Relaxed structures from a DFT study of C on an outer site of N in free-standing monolayer MoSi2N4

They can include metastable forms and reference structures, such as a clean host or a free molecule. Learned potentials proposed many of the starting structures, and made any amorphous part.

A slab (CMo36N143Si72, net moment 1 μB), relaxed in r2SCAN+rVV10:
252
Lattice="17.3378 0 0 -8.6689 15.015 0 0 0 23" pbc="T T F"
N 7.222 0.834 7.949
N 10.114 0.834 7.945
N 13.005 0.834 7.949
N 5.777 3.336 7.95
N 8.668 3.336 7.943
N 11.559 3.336 7.943
N 14.45 3.336 7.95
N -1.444 5.838 7.949
N 4.333 5.838 7.949
N 7.223 5.839 7.943
N 10.114 5.839 7.941
N 13.004 5.839 7.943
N -2.889 8.342 7.945
N 0 8.341 7.949
N 2.889 8.341 7.949
N 5.778 8.342 7.945
N 8.668 8.343 7.943
N 11.559 8.343 7.943
N -4.335 10.846 7.949
N -1.446 10.845 7.949
N 1.445 10.844 7.949
N 4.335 10.845 7.949
N 7.225 10.846 7.949
N 10.114 10.847 7.95
N -0.001 13.347 7.949
N 2.891 13.347 7.949
N 1.445 0.835 7.963
N 4.332 0.834 7.958
N 15.895 0.834 7.958
N 0.001 3.335 7.958
N 2.888 3.335 7.958
N 1.445 5.836 7.955
N -5.781 13.349 7.958
N -2.893 13.349 7.955
N 5.782 13.349 7.955
N 8.67 13.349 7.958
Si 5.777 1.668 8.449
Si 8.668 1.668 8.44
Si 11.559 1.668 8.44
Si 14.45 1.668 8.449
Si -1.443 4.17 8.449
Si 4.333 4.17 8.449
Si 7.223 4.171 8.439
Si 10.114 4.171 8.436
Si 13.004 4.171 8.439
Si -2.889 6.673 8.44
Si 0 6.672 8.447
Si 2.889 6.672 8.447
Si 5.778 6.673 8.44
Si 8.668 6.674 8.436
Si 11.559 6.674 8.437
Si -4.334 9.177 8.44
Si -1.445 9.176 8.443
Si 1.445 9.176 8.445
Si 4.334 9.176 8.443
Si 7.224 9.177 8.44
Si 10.114 9.177 8.439
Si -5.78 11.681 8.449
Si -2.891 11.68 8.447
Si -0.001 11.679 8.445
Si 2.89 11.679 8.445
Si 5.78 11.68 8.447
Si 8.669 11.681 8.449
Si -1.446 14.181 8.447
Si 1.445 14.181 8.443
Si 4.336 14.181 8.447
Si 0.001 1.668 8.461
Si 2.888 1.668 8.461
Si 1.445 4.169 8.456
Si -7.224 14.183 8.461
Si -4.337 14.182 8.456
Si 7.226 14.182 8.456
N 0.002 1.668 10.195
N 2.888 1.668 10.195
N 5.777 1.668 10.183
N 8.669 1.667 10.175
N 11.558 1.667 10.175
N 14.45 1.668 10.183
N -1.443 4.17 10.183
N 1.445 4.169 10.191
N 4.332 4.17 10.183
N 7.224 4.171 10.173
N 10.114 4.171 10.171
N 13.003 4.171 10.173
N -2.888 6.675 10.175
N 0.001 6.673 10.181
N 2.888 6.673 10.181
N 5.778 6.675 10.175
N 8.668 6.674 10.171
N 11.559 6.674 10.171
N -4.333 9.177 10.175
N -1.444 9.177 10.178
N 1.445 9.176 10.179
N 4.333 9.177 10.178
N 7.222 9.177 10.175
N 10.114 9.176 10.173
N -5.779 11.681 10.183
N -2.89 11.68 10.181
N 0 11.679 10.179
N 2.889 11.679 10.179
N 5.779 11.68 10.181
N 8.669 11.681 10.183
N -7.224 14.183 10.195
N -4.337 14.182 10.191
N -1.446 14.181 10.181
N 1.445 14.18 10.178
N 4.335 14.18 10.181
N 7.226 14.182 10.191
Mo 0.004 0.003 11.444
Mo 2.885 0.003 11.444
Mo 5.779 -0.001 11.427
Mo 8.67 0 11.42
Mo 11.557 0 11.42
Mo 14.448 -0.001 11.427
Mo -1.446 2.503 11.43
Mo 1.445 2.498 11.444
Mo 4.335 2.503 11.43
Mo 7.225 2.503 11.417
Mo 10.114 2.503 11.415
Mo 13.002 2.503 11.417
Mo -2.891 5.006 11.417
Mo 0.001 5.006 11.427
Mo 2.888 5.006 11.427
Mo 5.78 5.006 11.417
Mo 8.669 5.006 11.413
Mo 11.558 5.006 11.413
Mo -4.334 7.508 11.415
Mo -1.445 7.509 11.42
Mo 1.445 7.508 11.423
Mo 4.335 7.509 11.42
Mo 7.224 7.508 11.415
Mo 10.114 7.507 11.413
Mo -5.779 10.009 11.417
Mo -2.889 10.01 11.42
Mo 0.001 10.011 11.422
Mo 2.889 10.011 11.422
Mo 5.779 10.01 11.42
Mo 8.669 10.009 11.417
Mo -7.224 12.512 11.43
Mo -4.333 12.514 11.427
Mo -1.445 12.513 11.423
Mo 1.445 12.512 11.422
Mo 4.334 12.513 11.423
Mo 7.222 12.514 11.427
N -0.005 1.671 12.684
N 2.894 1.671 12.684
N 5.789 1.672 12.662
N 8.672 1.67 12.658
N 11.556 1.67 12.658
N 14.439 1.672 12.662
N -1.453 4.177 12.662
N 1.445 4.175 12.675
N 4.342 4.177 12.662
N 7.228 4.173 12.657
N 10.114 4.172 12.655
N 12.999 4.173 12.657
N -2.893 6.675 12.659
N -0.001 6.676 12.665
N 2.891 6.676 12.665
N 5.782 6.675 12.659
N 8.67 6.673 12.655
N 11.557 6.673 12.655
N -4.335 9.173 12.659
N -1.445 9.176 12.663
N 1.445 9.177 12.665
N 4.334 9.176 12.663
N 7.224 9.173 12.659
N 10.114 9.172 12.657
N -5.778 11.669 12.662
N -2.888 11.676 12.665
N 0.001 11.678 12.665
N 2.889 11.678 12.665
N 5.777 11.676 12.665
N 8.667 11.669 12.662
N -7.224 14.176 12.684
N -4.331 14.179 12.675
N -1.442 14.181 12.665
N 1.445 14.181 12.663
N 4.331 14.181 12.665
N 7.22 14.179 12.675
Si 5.788 1.669 14.401
Si 8.672 1.669 14.395
Si 11.555 1.669 14.395
Si 14.439 1.669 14.401
Si -1.45 4.179 14.401
Si 1.445 4.165 14.419
Si 4.339 4.179 14.401
Si 7.227 4.173 14.394
Si 10.114 4.172 14.392
Si 13.001 4.173 14.394
Si -2.892 6.676 14.395
Si 0 6.674 14.404
Si 2.889 6.674 14.404
Si 5.781 6.676 14.395
Si 8.669 6.673 14.392
Si 11.558 6.673 14.392
Si -4.334 9.173 14.395
Si -1.445 9.176 14.4
Si 1.445 9.176 14.402
Si 4.334 9.176 14.4
Si 7.223 9.173 14.395
Si 10.114 9.173 14.394
Si -5.775 11.671 14.401
Si -2.89 11.679 14.404
Si 0 11.679 14.402
Si 2.889 11.679 14.402
Si 5.779 11.679 14.404
Si 8.665 11.671 14.401
Si -4.34 14.184 14.419
Si -1.445 14.181 14.404
Si 1.445 14.181 14.4
Si 4.334 14.181 14.404
Si 7.229 14.184 14.419
Si 0.006 1.665 14.467
Si 2.883 1.665 14.467
Si -7.224 14.189 14.467
N 4.372 0.836 14.898
N 7.236 0.836 14.891
N 10.114 0.835 14.89
N 12.991 0.836 14.891
N 15.855 0.836 14.898
N 5.788 3.342 14.887
N 8.672 3.339 14.886
N 11.555 3.339 14.886
N 14.439 3.342 14.887
N -0.02 3.369 14.898
N 2.91 3.369 14.898
N -1.452 5.85 14.891
N 1.445 5.847 14.896
N 4.341 5.85 14.891
N 7.227 5.841 14.886
N 10.114 5.839 14.885
N 13 5.841 14.886
N -2.89 8.342 14.89
N 0 8.344 14.894
N 2.89 8.344 14.894
N 5.779 8.342 14.89
N 8.669 8.339 14.886
N 11.558 8.339 14.886
N -4.329 10.833 14.891
N -1.443 10.843 14.894
N 1.445 10.844 14.895
N 4.333 10.843 14.894
N 7.219 10.833 14.891
N 10.114 10.834 14.887
N -5.761 13.313 14.898
N -2.884 13.343 14.896
N 0.002 13.346 14.894
N 2.887 13.346 14.894
N 5.773 13.343 14.896
N 8.651 13.313 14.898
C 1.445 0.834 15.059

A slab (CMo36N143Si72, net moment 1 μB), relaxed in HSE06:
252
Lattice="17.2989 0 0 -8.6494 14.9813 0 0 0 23" pbc="T T F"
N 1.442 0.832 7.974
N 4.322 0.832 7.969
N 7.206 0.832 7.96
N 10.091 0.832 7.956
N 12.976 0.832 7.96
N 15.86 0.832 7.968
N 0.001 3.327 7.969
N 2.882 3.327 7.969
N 5.764 3.328 7.96
N 8.649 3.328 7.953
N 11.533 3.328 7.953
N 14.418 3.328 7.96
N -1.44 5.824 7.96
N 1.441 5.823 7.965
N 4.323 5.824 7.96
N 7.207 5.826 7.953
N 10.091 5.826 7.951
N 12.975 5.826 7.953
N -2.883 8.323 7.955
N 0 8.322 7.959
N 2.883 8.322 7.959
N 5.766 8.323 7.955
N 8.649 8.324 7.952
N 11.533 8.324 7.953
N -4.326 10.822 7.959
N -1.443 10.821 7.959
N 1.441 10.82 7.959
N 4.325 10.821 7.959
N 7.209 10.822 7.959
N 10.091 10.822 7.96
N -5.768 13.319 7.968
N -2.886 13.318 7.965
N -0.001 13.317 7.959
N 2.884 13.317 7.959
N 5.769 13.318 7.965
N 8.651 13.319 7.969
Si 10.091 4.161 8.448
Si 8.649 6.659 8.448
Si 11.533 6.659 8.448
Si 0.001 1.664 8.472
Si 2.882 1.664 8.472
Si 5.764 1.664 8.46
Si 8.649 1.664 8.452
Si 11.533 1.664 8.452
Si 14.418 1.664 8.46
Si -1.44 4.16 8.46
Si 1.442 4.159 8.468
Si 4.323 4.16 8.46
Si 7.207 4.161 8.451
Si 12.975 4.161 8.45
Si -2.882 6.658 8.452
Si 0 6.657 8.458
Si 2.883 6.657 8.458
Si 5.765 6.658 8.452
Si -4.325 9.156 8.452
Si -1.442 9.155 8.454
Si 1.441 9.155 8.456
Si 4.325 9.155 8.454
Si 7.208 9.156 8.451
Si 10.091 9.156 8.45
Si -5.767 11.654 8.459
Si -2.884 11.653 8.458
Si -0.001 11.652 8.456
Si 2.884 11.652 8.456
Si 5.767 11.653 8.458
Si 8.65 11.654 8.46
Si -1.443 14.149 8.458
Si 1.441 14.149 8.455
Si 4.326 14.149 8.458
Si -7.208 14.15 8.472
Si -4.327 14.15 8.468
Si 7.21 14.15 8.468
N 0.002 1.663 10.206
N 2.882 1.664 10.207
N 5.764 1.663 10.194
N 8.65 1.663 10.186
N 11.532 1.663 10.186
N 14.418 1.664 10.194
N -1.44 4.16 10.194
N 1.441 4.16 10.203
N 4.323 4.16 10.194
N 7.208 4.162 10.184
N 10.091 4.161 10.182
N 12.974 4.161 10.184
N -2.882 6.659 10.186
N 0.001 6.658 10.193
N 2.882 6.658 10.193
N 5.765 6.659 10.186
N 8.649 6.658 10.182
N 11.533 6.659 10.182
N -4.323 9.156 10.186
N -1.441 9.156 10.189
N 1.441 9.156 10.19
N 4.324 9.156 10.189
N 7.206 9.156 10.186
N 10.091 9.155 10.184
N -5.767 11.654 10.194
N -2.883 11.653 10.193
N 0 11.652 10.19
N 2.883 11.652 10.19
N 5.766 11.653 10.192
N 8.65 11.654 10.194
N -1.443 14.148 10.193
N 1.441 14.148 10.189
N 4.325 14.148 10.193
N -7.208 14.151 10.206
N -4.327 14.15 10.202
N 7.209 14.15 10.202
Mo 0.004 0.003 11.441
Mo 2.879 0.003 11.441
Mo 8.65 0 11.418
Mo 11.531 0 11.418
Mo -1.443 2.498 11.429
Mo 1.442 2.492 11.441
Mo 4.326 2.498 11.429
Mo 7.209 2.498 11.415
Mo 10.091 2.497 11.413
Mo 12.973 2.497 11.415
Mo -2.884 4.994 11.415
Mo 0.001 4.995 11.425
Mo 2.881 4.995 11.425
Mo 5.767 4.994 11.415
Mo 8.65 4.994 11.411
Mo 11.532 4.994 11.411
Mo -4.324 7.491 11.413
Mo -1.442 7.492 11.418
Mo 1.441 7.491 11.421
Mo 4.325 7.492 11.418
Mo 7.207 7.491 11.413
Mo 10.091 7.49 11.411
Mo -5.766 9.986 11.415
Mo -2.883 9.987 11.418
Mo 0.001 9.988 11.419
Mo 2.882 9.988 11.419
Mo 5.765 9.987 11.418
Mo 8.649 9.986 11.414
Mo -7.208 12.483 11.428
Mo -4.323 12.485 11.425
Mo -1.441 12.484 11.421
Mo 1.441 12.484 11.42
Mo 4.324 12.484 11.421
Mo 7.206 12.485 11.425
Mo -2.883 14.979 11.425
Mo 5.766 14.979 11.425
N 5.776 1.668 12.646
N 8.652 1.666 12.643
N 11.53 1.666 12.643
N 14.406 1.668 12.647
N -1.45 4.168 12.646
N 4.332 4.168 12.647
N 7.211 4.164 12.642
N 10.091 4.163 12.64
N 12.97 4.164 12.642
N -2.886 6.66 12.643
N -0.001 6.661 12.65
N 2.884 6.661 12.65
N 5.769 6.66 12.643
N 8.65 6.658 12.64
N 11.532 6.658 12.64
N -4.325 9.152 12.643
N -1.442 9.155 12.647
N 1.441 9.157 12.649
N 4.325 9.155 12.647
N 7.208 9.152 12.643
N 10.091 9.151 12.641
N -5.765 11.642 12.646
N -2.881 11.65 12.65
N 5.764 11.65 12.65
N 8.648 11.642 12.646
N 0.001 11.652 12.649
N 2.882 11.652 12.649
N -1.439 14.149 12.65
N 1.441 14.149 12.648
N 4.321 14.149 12.65
N -0.004 1.667 12.668
N 2.887 1.667 12.668
N 1.442 4.166 12.659
N -7.208 14.145 12.668
N -4.321 14.147 12.659
N 7.204 14.147 12.659
Si 5.775 1.665 14.386
Si 8.653 1.665 14.38
Si 11.529 1.665 14.38
Si 14.406 1.665 14.386
Si -1.447 4.169 14.386
Si 1.442 4.155 14.403
Si 4.33 4.169 14.386
Si 7.211 4.163 14.378
Si 10.091 4.162 14.376
Si 12.971 4.163 14.379
Si -2.886 6.661 14.38
Si 0 6.658 14.388
Si 2.883 6.658 14.388
Si 5.768 6.661 14.38
Si 8.65 6.658 14.376
Si 11.532 6.658 14.376
Si -4.324 9.152 14.38
Si -1.441 9.155 14.384
Si 1.441 9.155 14.386
Si 4.324 9.156 14.384
Si 7.207 9.152 14.379
Si 10.091 9.152 14.378
Si -5.762 11.644 14.386
Si 8.645 11.644 14.385
Si -2.883 11.652 14.388
Si 0 11.652 14.386
Si 2.883 11.652 14.386
Si 5.766 11.652 14.388
Si -1.442 14.149 14.388
Si 1.441 14.149 14.384
Si 4.325 14.149 14.388
Si -4.33 14.152 14.403
Si 7.213 14.152 14.403
Si 0.006 1.661 14.452
Si 2.877 1.661 14.452
Si -7.208 14.156 14.452
N 4.362 0.834 14.883
N 7.22 0.833 14.876
N 10.091 0.833 14.875
N 12.962 0.833 14.877
N 15.819 0.834 14.884
N 5.776 3.334 14.873
N 8.652 3.331 14.872
N 11.529 3.331 14.872
N 14.406 3.334 14.873
N -0.02 3.361 14.883
N 2.903 3.361 14.884
N -1.449 5.836 14.876
N 1.442 5.833 14.881
N 4.332 5.836 14.876
N 7.211 5.828 14.872
N 10.091 5.826 14.871
N 12.971 5.828 14.872
N -2.884 8.323 14.875
N 0 8.325 14.879
N 2.883 8.325 14.879
N 5.767 8.323 14.875
N 8.649 8.319 14.871
N 11.533 8.32 14.872
N -4.319 10.809 14.876
N -1.44 10.819 14.879
N 1.441 10.82 14.88
N 4.323 10.819 14.879
N 7.203 10.809 14.875
N 10.091 10.809 14.872
N -5.749 13.283 14.884
N -2.877 13.313 14.881
N 0.002 13.316 14.88
N 2.881 13.316 14.88
N 5.76 13.314 14.881
N 8.632 13.284 14.883
C 1.442 0.832 15.049

A slab (CMo36N143Si72, charge -1), relaxed in r2SCAN+rVV10:
252
Lattice="17.3378 0 0 -8.6689 15.015 0 0 0 23" pbc="T T F"
N 1.445 0.835 7.945
N 4.331 0.835 7.94
N 7.222 0.834 7.929
N 10.114 0.834 7.926
N 13.005 0.834 7.929
N 15.896 0.835 7.94
N 0.001 3.334 7.94
N 2.888 3.334 7.94
N 5.777 3.336 7.93
N 8.668 3.336 7.923
N 11.559 3.336 7.923
N 14.45 3.336 7.93
N -1.444 5.838 7.929
N 1.445 5.836 7.935
N 4.333 5.838 7.929
N 7.223 5.839 7.923
N 10.114 5.839 7.921
N 13.004 5.839 7.923
N -2.889 8.342 7.926
N 0 8.341 7.93
N 2.889 8.341 7.93
N 5.778 8.342 7.926
N 8.668 8.343 7.923
N 11.559 8.343 7.923
N -4.335 10.846 7.929
N -1.446 10.845 7.93
N 1.445 10.844 7.93
N 4.335 10.845 7.93
N 7.225 10.846 7.929
N 10.114 10.847 7.93
N -5.781 13.349 7.94
N -2.893 13.349 7.935
N -0.001 13.347 7.93
N 2.891 13.347 7.93
N 5.782 13.349 7.935
N 8.67 13.349 7.94
Si 5.777 1.668 8.437
Si 8.668 1.668 8.428
Si 11.559 1.668 8.428
Si 14.45 1.668 8.437
Si -1.443 4.17 8.437
Si 1.445 4.168 8.446
Si 4.333 4.17 8.437
Si 7.223 4.17 8.427
Si 10.114 4.171 8.424
Si 13.004 4.17 8.427
Si -2.889 6.673 8.428
Si 0 6.672 8.435
Si 2.889 6.672 8.435
Si 5.778 6.673 8.428
Si 8.668 6.674 8.424
Si 11.559 6.674 8.424
Si -4.334 9.177 8.428
Si -1.445 9.176 8.431
Si 1.445 9.175 8.433
Si 4.334 9.176 8.431
Si 7.224 9.177 8.428
Si 10.114 9.178 8.427
Si -5.78 11.681 8.437
Si -2.891 11.68 8.435
Si -0.001 11.679 8.433
Si 2.89 11.679 8.433
Si 5.78 11.68 8.435
Si 8.669 11.681 8.437
Si -4.337 14.183 8.446
Si -1.447 14.182 8.435
Si 1.445 14.181 8.431
Si 4.336 14.182 8.435
Si 7.227 14.183 8.446
Si 0.001 1.668 8.452
Si 2.888 1.668 8.452
Si -7.224 14.183 8.452
N 0.003 1.667 10.182
N 2.887 1.667 10.182
N 5.778 1.667 10.167
N 8.669 1.667 10.159
N 11.558 1.667 10.159
N 14.449 1.667 10.167
N -1.443 4.171 10.167
N 1.445 4.167 10.176
N 4.332 4.171 10.167
N 7.224 4.171 10.158
N 10.114 4.171 10.155
N 13.003 4.171 10.158
N -2.889 6.675 10.159
N 0.001 6.673 10.166
N 2.889 6.673 10.166
N 5.778 6.675 10.159
N 8.668 6.674 10.155
N 11.559 6.674 10.155
N -4.333 9.177 10.159
N -1.444 9.177 10.162
N 1.445 9.176 10.164
N 4.334 9.177 10.162
N 7.223 9.177 10.159
N 10.114 9.176 10.157
N -5.779 11.681 10.167
N -2.89 11.68 10.166
N 0 11.679 10.164
N 2.89 11.679 10.164
N 5.779 11.68 10.166
N 8.668 11.68 10.167
N -7.224 14.185 10.182
N -4.338 14.183 10.176
N -1.446 14.181 10.166
N 1.445 14.18 10.162
N 4.335 14.181 10.166
N 7.227 14.183 10.176
Mo 0.003 0.002 11.434
Mo 2.886 0.002 11.434
Mo 5.778 0.001 11.414
Mo 8.669 0 11.407
Mo 11.558 0 11.407
Mo 14.449 0.001 11.414
Mo -1.444 2.502 11.416
Mo 1.445 2.499 11.434
Mo 4.334 2.502 11.417
Mo 7.225 2.504 11.404
Mo 10.114 2.503 11.402
Mo 13.002 2.504 11.404
Mo -2.891 5.006 11.404
Mo 0 5.005 11.414
Mo 2.889 5.005 11.414
Mo 5.78 5.006 11.404
Mo 8.669 5.006 11.4
Mo 11.558 5.006 11.4
Mo -4.335 7.508 11.402
Mo -1.445 7.508 11.407
Mo 1.445 7.508 11.41
Mo 4.334 7.508 11.407
Mo 7.224 7.508 11.402
Mo 10.114 7.507 11.4
Mo -5.779 10.009 11.404
Mo -2.89 10.01 11.407
Mo 0 10.01 11.409
Mo 2.889 10.01 11.408
Mo 5.779 10.01 11.407
Mo 8.669 10.009 11.404
Mo -7.224 12.514 11.416
Mo -4.335 12.513 11.414
Mo -1.445 12.513 11.41
Mo 1.445 12.513 11.409
Mo 4.335 12.513 11.41
Mo 7.225 12.513 11.414
N 8.672 1.671 12.648
N 11.556 1.671 12.648
N 7.228 4.173 12.646
N 10.114 4.172 12.644
N 12.999 4.173 12.646
N -2.893 6.675 12.648
N 5.782 6.675 12.648
N 8.67 6.673 12.644
N 11.557 6.673 12.644
N -4.335 9.173 12.648
N 7.224 9.173 12.648
N 10.114 9.172 12.646
N -0.011 1.675 12.679
N 2.901 1.675 12.679
N 5.788 1.673 12.652
N 14.439 1.673 12.652
N -1.453 4.177 12.652
N 1.445 4.176 12.665
N 4.342 4.177 12.652
N -0.001 6.676 12.655
N 2.891 6.676 12.655
N -1.445 9.176 12.652
N 1.445 9.177 12.654
N 4.335 9.176 12.652
N -5.778 11.669 12.652
N -2.888 11.676 12.655
N 0.001 11.678 12.654
N 2.889 11.678 12.654
N 5.778 11.676 12.655
N 8.668 11.669 12.652
N -7.224 14.168 12.678
N -4.331 14.179 12.665
N -1.442 14.181 12.655
N 1.445 14.182 12.652
N 4.332 14.181 12.655
N 7.22 14.179 12.665
Si 5.785 1.668 14.387
Si 8.671 1.669 14.381
Si 11.556 1.669 14.381
Si 14.442 1.668 14.388
Si -1.448 4.176 14.387
Si 1.445 4.164 14.406
Si 4.337 4.176 14.388
Si 7.225 4.172 14.38
Si 10.114 4.172 14.377
Si 13.002 4.172 14.38
Si -2.891 6.676 14.381
Si 0 6.673 14.39
Si 2.889 6.673 14.39
Si 5.781 6.676 14.381
Si 8.669 6.673 14.377
Si 11.558 6.673 14.377
Si -4.334 9.174 14.381
Si -1.445 9.176 14.386
Si 1.445 9.176 14.387
Si 4.334 9.176 14.386
Si 7.223 9.174 14.381
Si 10.114 9.175 14.38
Si -5.776 11.674 14.387
Si -2.89 11.679 14.39
Si 0 11.679 14.387
Si 2.89 11.679 14.387
Si 5.78 11.679 14.39
Si 8.666 11.674 14.387
Si -4.341 14.185 14.406
Si -1.446 14.181 14.39
Si 1.445 14.181 14.386
Si 4.335 14.181 14.39
Si 7.23 14.185 14.406
Si 0.018 1.658 14.458
Si 2.871 1.658 14.459
Si -7.224 14.202 14.459
N 4.372 0.835 14.892
N 7.236 0.836 14.884
N 10.114 0.835 14.882
N 12.991 0.836 14.884
N 15.855 0.835 14.892
N 5.788 3.342 14.88
N 8.672 3.339 14.879
N 11.555 3.339 14.879
N 14.439 3.342 14.88
N -0.019 3.369 14.892
N 2.909 3.369 14.892
N -1.452 5.85 14.883
N 1.445 5.848 14.889
N 4.341 5.85 14.883
N 7.227 5.841 14.879
N 10.114 5.839 14.877
N 13 5.841 14.879
N -2.89 8.342 14.882
N 0 8.344 14.886
N 2.89 8.344 14.886
N 5.779 8.342 14.882
N 8.669 8.338 14.879
N 11.558 8.339 14.879
N -4.329 10.833 14.884
N -1.443 10.843 14.886
N 1.445 10.844 14.887
N 4.332 10.843 14.886
N 7.219 10.833 14.883
N 10.114 10.834 14.88
N -5.761 13.314 14.892
N -2.883 13.343 14.889
N 0.002 13.346 14.886
N 2.887 13.346 14.886
N 5.772 13.343 14.889
N 8.65 13.314 14.892
C 1.444 0.835 15.079
